Calculated properties

Calculations on monoclinic Sr$_{2}$ScTaS$_{6}$ in No. 14 with r2SCAN shifted to the HSE06 gap yield a refractive index at 589 nm (nearly perpendicular to the bc plane) of 3.84, a refractive index at 589 nm (at 6° from c) of 3.92 and a refractive index at 589 nm (along b) of 3.98.
Calculations on rhombohedral Li$_{8}$ThSe$_{6}$ in No. 148 with r2SCAN shifted to the HSE06 gap yield a refractive index at 589 nm (across c) of 2.33 and a refractive index at 589 nm (along c) of 2.36.
With r2SCAN shifted to the HSE06 gap, we obtain for SrO3 in Aea2 a refractive index at 589 nm (along a) of 1.68, a refractive index at 589 nm (along b) of 1.74 and a refractive index at 589 nm (along c) of 1.66.
Calculations on monoclinic MgV$_{4}$O$_{8}$ in No. 5 with r2SCAN+U shifted to the HSE06 gap yield a refractive index at 589 nm (at 19° from c) of 2.58, a refractive index at 589 nm (at 25° from a) of 3.12 and a refractive index at 589 nm (along b) of 3.30.
Calculations on rhombohedral Li$_{8}$PdO$_{6}$ in No. 148 with r2SCAN shifted to the HSE06 gap yield a refractive index at 589 nm (across c) of 2.09 and a refractive index at 589 nm (along c) of 2.14.
Calculations on trigonal MgZnMnF$_{6}$ in No. 163 with r2SCAN+U shifted to the HSE06 gap yield a refractive index at 589 nm (across c) of 1.48 and a refractive index at 589 nm (along c) of 1.47.
With r2SCAN shifted to the HSE06 gap, we obtain for HgB12H12 in C2/c a refractive index at 589 nm (at 3° from c) of 1.83, a refractive index at 589 nm (nearly perpendicular to the bc plane) of 2.00 and a refractive index at 589 nm (along b) of 2.14.
With r2SCAN+rVV10 shifted to the HSE06 gap, we obtain for orthorhombic SiH$_{2}$Cl$_{2}$ in No. 43 a refractive index at 589 nm (along a) of 1.69, a refractive index at 589 nm (along b) of 1.57 and a refractive index at 589 nm (along c) of 1.64.
Calculations on trigonal HgInSeCl in No. 156 with r2SCAN+rVV10 shifted to the HSE06 gap yield a refractive index at 589 nm (across c) of 2.60 and a refractive index at 589 nm (along c) of 2.69.
With r2SCAN+U shifted to the HSE06 gap, we obtain for triclinic V$_{4}$O$_{5}$F$_{7}$ in No. 1 a refractive index at 589 nm (at 47° from b) of 1.73, a refractive index at 589 nm (at 26° from a) of 2.26 and a refractive index at 589 nm (at 28° from c) of 2.42.
Calculations on BaCoO3 in C2 with r2SCAN+U shifted to the HSE06 gap yield a refractive index at 589 nm (along b) of 3.00, a refractive index at 589 nm (at 6° from a) of 3.01 and a refractive index at 589 nm (nearly perpendicular to the ab plane) of 3.14.
With r2SCAN+rVV10 shifted to the HSE06 gap, we obtain for CaBi4S7 in Cm a refractive index at 589 nm (at 38° from c) of 3.52, a refractive index at 589 nm (at 24° from a) of 3.75 and a refractive index at 589 nm (along b) of 4.07.
Calculations on rhombohedral Ba$_{4}$Nb$_{2}$TeO$_{12}$ in No. 160 with r2SCAN shifted to the HSE06 gap yield a refractive index at 589 nm (across c) of 2.13 and a refractive index at 589 nm (along c) of 2.04.
With r2SCAN shifted to the HSE06 gap, we obtain for trigonal NaTlRuF$_{6}$ in No. 149 a refractive index at 589 nm (across c) of 1.64 and a refractive index at 589 nm (along c) of 1.66.
With r2SCAN shifted to the HSE06 gap, we obtain for Sr4O(SeO3)Se2 in Pm a refractive index at 589 nm (at 41° from a) of 2.11, a refractive index at 589 nm (at 23° from c) of 2.15 and a refractive index at 589 nm (along b) of 2.21.
Calculations on monoclinic Tl$_{3}$Er$_{2}$YS$_{6}$ in No. 12 with r2SCAN+rVV10 shifted to the HSE06 gap yield a refractive index at 589 nm (along a) of 2.73, a refractive index at 589 nm (along b) of 2.73 and a refractive index at 589 nm (perpendicular to the ab plane) of 2.84.
With r2SCAN shifted to the HSE06 gap, we obtain for LiAgRhF5 in C2/c a refractive index at 589 nm (perpendicular to the bc plane) of 1.69, a refractive index at 589 nm (along b) of 1.70 and a refractive index at 589 nm (along c) of 1.78.
With r2SCAN shifted to the HSE06 gap, we obtain for triclinic YZr$_{5}$O$_{12}$ in No. 1 a refractive index at 589 nm (at 13° from a) of 2.22, a refractive index at 589 nm (at 37° from c) of 2.28 and a refractive index at 589 nm (at 27° from b) of 2.69.
With r2SCAN shifted to the HSE06 gap, we obtain for rhombohedral CsPb$_{2}$O$_{4}$ in No. 160 a refractive index at 589 nm (across c) of 2.16 and a refractive index at 589 nm (along c) of 2.14.
With r2SCAN+U shifted to the HSE06 gap, we obtain for monoclinic Na$_{2}$GaCrO$_{4}$ in No. 10 a refractive index at 589 nm (perpendicular to the ab plane) of 1.82, a refractive index at 589 nm (along b) of 1.94 and a refractive index at 589 nm (along a) of 1.94.
Calculations on hexagonal AgCd$_{3}$Zr$_{3}$F$_{20}$ in No. 176 with r2SCAN shifted to the HSE06 gap yield a refractive index at 589 nm (across c) of 1.53 and a refractive index at 589 nm (along c) of 2.14.
Calculations on tetragonal Ca$_{8}$As$_{5}$H in No. 82 with r2SCAN+rVV10 shifted to the HSE06 gap yield a refractive index at 589 nm (across c) of 3.28 and a refractive index at 589 nm (along c) of 3.37.
Calculations on V4OF11 in P1 with r2SCAN+U shifted to the HSE06 gap yield a refractive index at 589 nm (at 46° from a) of 1.70, a refractive index at 589 nm (at 41° from c) of 1.86 and a refractive index at 589 nm (at 4° from b) of 1.92.
Calculations on orthorhombic HgCdS$_{2}$ in No. 62 with r2SCAN+rVV10 shifted to the HSE06 gap yield a refractive index at 589 nm (along a) of 2.74, a refractive index at 589 nm (along b) of 2.94 and a refractive index at 589 nm (along c) of 3.16.
With r2SCAN+rVV10 shifted to the HSE06 gap, we obtain for trigonal Nb$_{3}$OBr$_{7}$ in No. 156 a refractive index at 589 nm (across c) of 2.60 and a refractive index at 589 nm (along c) of 2.32.
Calculations on OsSbTe in P21/c with r2SCAN shifted to the HSE06 gap yield a refractive index at 589 nm (along b) of 4.61, a refractive index at 589 nm (nearly perpendicular to the ab plane) of 4.60 and a refractive index at 589 nm (at 6° from a) of 4.99.
Calculations on C12H12BIN2O3 in P-1 with r2SCAN+rVV10 shifted to the HSE06 gap yield a refractive index at 589 nm (at 41° from b) of 1.56, a refractive index at 589 nm (at 28° from a) of 1.93 and a refractive index at 589 nm (at 21° from c) of 2.06.
Calculations on trigonal PdSb$_{2}$O$_{6}$ in No. 162 with r2SCAN shifted to the HSE06 gap yield a refractive index at 589 nm (across c) of 2.24 and a refractive index at 589 nm (along c) of 2.25.
With r2SCAN+rVV10 shifted to the HSE06 gap, we obtain for monoclinic Ba$_{2}$Bi$_{2}$O$_{2}$Se$_{3}$ in No. 12 a refractive index at 589 nm (along c) of 2.47, a refractive index at 589 nm (perpendicular to the bc plane) of 3.81 and a refractive index at 589 nm (along b) of 3.96.
With r2SCAN shifted to the HSE06 gap, we obtain for monoclinic Zn$_{2}$GeSiN$_{4}$ in No. 4 a refractive index at 589 nm (at 29° from a) of 2.20, a refractive index at 589 nm (at 29° from c) of 2.21 and a refractive index at 589 nm (along b) of 2.22.
Calculations on tetragonal RbPbInCl$_{4}$ in No. 107 with r2SCAN+rVV10 shifted to the HSE06 gap yield a refractive index at 589 nm (across c) of 1.98 and a refractive index at 589 nm (along c) of 1.99.
With r2SCAN shifted to the HSE06 gap, we obtain for monoclinic MgZn(TeO$_{3}$)$_{2}$ in No. 15 a refractive index at 589 nm (along b) of 1.98, a refractive index at 589 nm (at 31° from a) of 2.01 and a refractive index at 589 nm (at 56° from c) of 2.12.